Crystal	Space group	Functional	Calculated E_gap [eV]
PbGaAlS4	P4/nbm, tetragonal	B3LYP	3.0
Sn2Ge2Se2STe	Pm, monoclinic	DSH+SOC	0.6